DFT results

Q: What does HSE give for substitutional Ag in c-elemental silicon (charge 0, spin 1/2, about Cs symmetry, nucleus: Si with 4 Si at 2.35 to 2.36 Å, 3.78 Å from the atom with the most spin, mean of 4 alike) (remark: not the lowest state that a search found; not HSE06's ground state; may be spin-contaminated; sensitive to the k-mesh)?
A: The atomic spin population (Voronoi partitioning) is 0.033 electrons, the s-orbital spin population in the atom's PAW sphere is 0.003 electrons, the N$_p$↑ − N$_p$↓ in the atom's PAW sphere is 0.013 electrons and the d-projected spin magnetization within the atom's PAW sphere is 0.001 electrons.

Q: What does HSE give for Mg substituting for Si paired with interstitial H in 4H-carborundum in #186 (4H polytype, charge +1, spin 1, on the quasi-cubic site of Si, about Cs symmetry, nucleus: Si with 4 C at 1.86 to 1.88 Å, 1.86 Å from the atom with the most spin, mean of 2 alike)?
A: The atomic spin population (Voronoi partitioning) is 0.004 electrons, the s-orbital spin population in the atom's PAW sphere is -0.003 electrons, the N$_p$↑ − N$_p$↓ in the atom's PAW sphere is -0.003 electrons and the d-projected spin magnetization within the atom's PAW sphere is 0.009 electrons.

Task: estimate the r2SCAN on HSE06 geometries result for As substituting for Si paired with interstitial F in alpha-quartz silicon(IV) oxide in #154 (charge -1, spin 1/2, about C1 symmetry, nucleus: O with 1 Si at 1.59 Å and 1 As at 1.85 Å, 1.85 Å from the atom with the most spin) (remark: this charge is never the stable one).
Answer: atomic spin population (Voronoi partitioning) 0.158 electrons

Q: What does HSE give for C on Si's site in β-Si3N4 in P63/m (charge +1, spin 1/2, about Cs symmetry, nucleus: Si with 4 N at 1.73 to 1.75 Å, 3.35 Å from the atom with the most spin, mean of 2 alike)?
A: The atomic spin population (Voronoi partitioning) is 0.000 electrons and the d-projected spin magnetization within the atom's PAW sphere is 0.001 electrons.